{"formula": "amorphous In-Ga oxide (In:Ga = 2:1)", "case": "hydroxyl's O at interstitial H (charge -1; with two electrons trapped on metals)", "xc": "r²SCAN", "remark": "such values missed their lab check; a learned potential made the glass; most sites may ionize in a larger cell; some sites aren't minima in HSE06; some sites include a lasting rearrangement of the glass; most sites are probably less stable than at charge +1", "absolute value of C_Q(¹⁷O), averaged over 33 sites [MHz]": 5.35, "smallest absolute ¹⁷O NQCC (C_Q) of 33 oxygen sites [MHz]": 3.37, "maximum magnitude of the ¹⁷O quadrupolar coupling constant C_Q over 33 sites [MHz]": 6.98, "spread (1 s.d.) in the absolute value of the nuclear quadrupole coupling constant C_Q of ¹⁷O among 33 sites [MHz]": 1.05, "mean ¹⁷O abs(C_Q), 5 sites bonded to 2 In [MHz]": 5.98, "mean absolute nuclear quadrupole coupling constant C_Q of oxygen-17 across the 10 sites bonded to 2 indium and 1 gallium neighbours [MHz]": 5.50}
{"formula": "amorphous InGaZnO_x (In/Ga/Zn molar ratio 5/1/3)", "case": "O atom (of those within 4 Å) whose 1s level changes most at an O vacancy holding two H (charge 0)", "xc": "HSE06 on r2SCAN geometries", "remark": "such values missed their lab check; a learned potential made the glass; some sites include a lasting rearrangement of the glass", "absolute value of C_Q(¹⁷O), averaged over 6 sites [MHz]": 3.38, "smallest absolute ¹⁷O NQCC (C_Q) of 6 oxygen sites [MHz]": 1.82, "maximum magnitude of the ¹⁷O quadrupolar coupling constant C_Q over 6 sites [MHz]": 4.93, "spread (1 s.d.) in the absolute value of the nuclear quadrupole coupling constant C_Q of ¹⁷O among 6 sites [MHz]": 1.30}
{"formula": "amorphous In-Ga mixed oxide with a molar In-to-Ga ratio of 1:2", "case": "O atom (of those within 4 Å) whose 1s level changes most at an O vacancy (charge +2)", "xc": "r²SCAN", "remark": "such values missed their lab check; a learned potential made the glass; some sites include a lasting rearrangement of the glass", "absolute value of C_Q(¹⁷O), averaged over 37 sites [MHz]": 4.87, "smallest absolute ¹⁷O NQCC (C_Q) of 37 oxygen sites [MHz]": 0.49, "maximum magnitude of the ¹⁷O quadrupolar coupling constant C_Q over 37 sites [MHz]": 7.22, "spread (1 s.d.) in the absolute value of the nuclear quadrupole coupling constant C_Q of ¹⁷O among 37 sites [MHz]": 1.80, "mean ¹⁷O abs(C_Q), 8 sites bonded to 3 Ga [MHz]": 5.94, "mean absolute nuclear quadrupole coupling constant C_Q of oxygen-17 across the 5 sites bonded to 2 indium and 1 gallium neighbours [MHz]": 5.94}
{"formula": "amorphous Ga-Zn mixed oxide with a molar Ga-to-Zn ratio of 1:2", "case": "hydroxyl's O at interstitial H (charge -1; with two electrons trapped on metals)", "xc": "LAK on r2SCAN geometries", "remark": "such values missed their lab check; a learned potential made the glass; some sites may ionize in a larger cell; some sites aren't minima in HSE06; most sites include a lasting rearrangement of the glass; most sites are probably less stable than at charge +1", "mean absolute nuclear quadrupole coupling constant C_Q of oxygen-17 across the 10 sites bonded to 1 gallium and 2 zinc neighbours [MHz]": 5.09, "mean ¹⁷O abs(C_Q), 6 sites bonded to 2 Zn [MHz]": 6.46, "mean ¹⁷O abs(C_Q), 8 sites bonded to 3 Zn [MHz]": 5.78}
{"formula": "amorphous In-Zn mixed oxide with a molar In-to-Zn ratio of 1:1", "case": "hydroxyl's O at interstitial H (charge +1)", "xc": "r²SCAN", "remark": "such values missed their lab check; a learned potential made the glass; some sites aren't minima in HSE06; some sites include a lasting rearrangement of the glass", "mean absolute nuclear quadrupole coupling constant C_Q of oxygen-17 across the 6 sites bonded to 1 indium and 2 zinc neighbours [MHz]": 5.30, "mean ¹⁷O abs(C_Q), 4 sites bonded to 3 Zn [MHz]": 4.14}